DFT results

* Ga2InTeSe2, 2D slab, +2% uniaxial strain in its plane, at right angles to a shortest lattice vector: r2SCAN meta-GGA (remark: doubtful) ionization potential 5.5 eV
* CrCoS2Br2, 2D slab, -1% uniaxial strain along a shortest lattice vector: HSE06 hybrid DFT ionization potential 6.6 eV
* ordered SnS0.5Se0.5, 2D slab: GGA-PBEsol ionization potential 4.3 eV
* Sb2SeS2, sheet: GGA-PBEsol ionization potential 5.2 eV
* Sn5CdO6, 2D slab, +0.8% biaxial strain in its plane: r²SCAN+rVV10 (remark: doubtful) ionization potential 5.0 eV
* AgF, sheet: r2SCAN meta-GGA ionization potential 5.7 eV
* antimony(III) sulfide, 2D slab, +1.6% uniaxial strain along a shortest lattice vector: DFT-LDA ionization potential 5.6 eV
* Hg6TeS3Se2, sheet, +2.4% biaxial strain in its plane: DFT-LDA (remark: doubtful) ionization potential 5.7 eV
* BiSbTe3, sheet, +4% uniaxial strain along a shortest lattice vector, other dimensions held: PBEsol+D3(BJ) ionization potential 5.2 eV
* Sn2TiSe6, 2D slab, +1% biaxial strain in its plane: r2SCAN meta-GGA ionization potential 6.1 eV
* ordered MoSSe0.5Te0.5, 2D slab, +2.4% biaxial strain in its plane: r²SCAN+rVV10 (remark: doubtful) ionization potential 5.8 eV
* USbAsO6, sheet, +1% biaxial strain in its plane: HISS (remark: doubtful) ionization potential 7.4 eV